PBE0-D3(BJ) gives gaseous MoCl5(OiPr) a shortest Mo-Cl distance (centre to ligand) of 2.287 Å, a longest Mo-Cl distance (centre to ligand) of 2.331 Å, a Mo-O distance (centre to ligand) of 1.789 Å, an intrinsic atomic orbital charge on the central Mo of 1.40 e and a Bader charge on the central Mo of 2.45 e.
PBE0-D3(BJ) gives gaseous MoCl5(thf) (thf: tetrahydrofuran) a shortest Mo-Cl distance (centre to ligand) of 2.244 Å, a longest Mo-Cl distance (centre to ligand) of 2.308 Å, a Mo-O distance (centre to ligand) of 2.163 Å, an intrinsic atomic orbital charge on the central Mo of 1.27 e and a Bader charge on the central Mo of 2.22 e.
ωB97X-D3(BJ) predicts that gaseous MoCl3(NH2)⁺ (doublet, cation of: amidotrichloromolybdenum) has a shortest Mo-Cl distance (center to ligand) of 2.167 Å, a longest Mo-Cl distance (center to ligand) of 2.174 Å, a Mo-N distance of 1.840 Å, a smallest Cl-Mo-Cl angle of 111 degrees, a largest Cl-Mo-Cl angle of 116 degrees and a Cl-Mo-N angle of 106 degrees.
ωB97X-D3(BJ) predicts that gaseous MoCl5(NMe3)⁻ (triplet, anion of: pentachloro(trimethylamine)molybdenum) has a shortest Mo-Cl distance (center to ligand) of 2.332 Å, a longest Mo-Cl distance (center to ligand) of 2.357 Å, a Mo-N distance of 2.396 Å, a smallest Cl-Mo-Cl angle of 87 degrees, a largest Cl-Mo-Cl angle of 176 degrees and a smallest Cl-Mo-N angle of 85 degrees.